DFT results

According to DFT (PBEsol), TiSi3O8 [#65] ((100)-plane biaxial strain: -0.8%) has a hole conductivity effective mass (directional harmonic mean) of 1.489 m_0, an energy relative to the unstrained structure of 2.553 meV/atom and a mean in-plane stress (negative in compression) of -5.621 GPa.
According to Tersoff (force field), Ge5Si3 [#156] (-1.2% [0001] uniaxial strain) has a volume of 21.4 A^3/atom.
According to GW (G0W0 from PBEsol), Ga3AlP4 [P3m1] (+2% uniaxial strain along [0001]) has a calculated Eg (direct) of 2.422 eV.
According to RPBE, RbBaI3 [Pnma] (remark: doubtful: it includes the strain energy of another functional's geometry) has a heat of formation of -1.67 eV atom⁻¹.